DFT results

At the r2SCAN level, Al₆Rh₅Ru (#71) shows a shortest Ru–Al distance of 2.56 Å and a shortest Rh–Al distance of 2.57 Å.

At the r2SCAN level, ScBi₂AgS₅ (#36) shows a shortest Ag–S distance of 2.47 Å, a shortest Sc–S distance of 2.52 Å and a shortest Bi–S distance of 2.64 Å.

At the r2SCAN+rVV10 level, La₂PBr₂ (#164) shows a shortest La–P distance of 2.95 Å and a shortest La–Br distance of 3.08 Å.

At the r2SCAN+rVV10 level, Cs2LiBaBr5 (Cmc21) shows a shortest Li–Br distance of 2.44 Å, a shortest Ba–Br distance of 3.13 Å and a shortest Cs–Br distance of 3.53 Å.

According to r2SCAN+rVV10, C₉H₅CrNO₄ (#14) has a shortest H–C distance of 1.08 Å, a shortest C–O distance of 1.16 Å, a shortest N–C distance of 1.34 Å and a shortest Cr–C distance of 1.81 Å.

According to r2SCAN, AlV₇ (#166) has a distance between nearest vanadium atoms of 2.52 Å and a shortest V–Al distance of 2.61 Å.

According to r2SCAN, Ga₃Ru₄Ta (#139) has a shortest Ru–Ga distance of 2.59 Å and a shortest Ta–Ru distance of 2.66 Å.

At the r2SCAN+rVV10 level, LuNa₃Cl₆ (#148) shows a shortest Lu–Cl distance of 2.58 Å and a shortest Na–Cl distance of 2.72 Å.

At the r2SCAN level, AlZn₃Cu₄Y₂ (#115) shows a shortest Cu–Zn distance of 2.41 Å, a shortest Cu–Al distance of 2.48 Å and a shortest Y–Cu distance of 3.04 Å.

According to r2SCAN+rVV10, PdTlPS₄ (#140) has a shortest P–S distance of 2.05 Å, a shortest Pd–S distance of 2.33 Å and a shortest Tl–S distance of 3.29 Å.

According to r2SCAN, GaRu₂Sc₈ (#44) has a shortest Sc–Ru distance of 2.58 Å and a shortest Sc–Ga distance of 2.72 Å.

According to r2SCAN, Fe₂Rb₃H₉ (#194) has a shortest Fe–H distance of 1.56 Å and a shortest Rb–H distance of 2.94 Å.

At the r2SCAN level, Ac₃YK₄O₈ (#166) shows a shortest Y–O distance of 2.37 Å, a shortest Ac–O distance of 2.51 Å and a shortest K–O distance of 2.85 Å.

At the r2SCAN+rVV10 level, Ag2SnTe2 (Pm) shows a shortest Ag–Te distance of 2.80 Å and a shortest Sn–Te distance of 2.97 Å.

According to r2SCAN, Zn₁₂Ag₅La₂ (#166) has a distance between nearest zinc atoms of 2.60 Å, a shortest Ag–Zn distance of 2.64 Å, a distance between nearest silver atoms of 2.75 Å and a shortest La–Ag distance of 3.23 Å.

According to r2SCAN+U, MnRbCs₂O₄ (#44) has a shortest Mn–O distance of 1.69 Å, a shortest Rb–O distance of 2.63 Å and a shortest Cs–O distance of 2.90 Å.

According to r2SCAN, ZnIr₃Hf₄ (#139) has a shortest Hf–Ir distance of 2.67 Å and a shortest Hf–Zn distance of 2.85 Å.

According to r2SCAN, AuYSrSi₃ (#69) has a distance between nearest silicon atoms of 2.30 Å, a shortest Au–Si distance of 2.42 Å, a shortest Y–Si distance of 3.12 Å and a shortest Sr–Au distance of 3.24 Å.

According to r2SCAN, ZnCoY₂ (#11) has a shortest Co–Zn distance of 2.51 Å and a shortest Y–Co distance of 2.90 Å.

According to r2SCAN+rVV10, C₂₈H₃₀O₂S₂ (#2) has a shortest C–H distance of 1.08 Å, a shortest C–O distance of 1.22 Å, a distance between nearest carbon atoms of 1.37 Å and a shortest C–S distance of 1.70 Å.

At the r2SCAN level, Ir₆MnW₅ (#71) shows a shortest W–Ir distance of 2.71 Å, a distance between nearest tungsten atoms of 2.73 Å and a shortest Mn–Ir distance of 2.74 Å.

At the r2SCAN level, Fr2RbF3 (Immm) shows a shortest Rb–F distance of 2.85 Å and a shortest Fr–F distance of 3.01 Å.

According to r2SCAN, GaNiCoCr (#216) has a shortest Co–Ga distance of 2.48 Å, a shortest Cr–Co distance of 2.48 Å and a shortest Cr–Ni distance of 2.48 Å.

According to r2SCAN, SnAu₂La₂ (#127) has a distance between nearest gold atoms of 2.86 Å, a shortest La–Au distance of 3.06 Å and a shortest Au–Sn distance of 3.22 Å.